At the PBEsol level, MgRuNi2C in P4/mmm shows an elastic modulus C33 of 515.3 GPa, an elastic modulus C44 of 95.47 GPa, a ν_VRH of 0.283, a polycrystalline P-wave velocity of 6.912 km/s, an aggregate shear-wave velocity V_S of 3.805 km/s and a Debye temperature from elastic constants of 560.8 K. According to HSE06, the gallium aluminum arsenide Ga3Al5As8 in R3m has a computed lowest direct bandgap of 1.889 eV.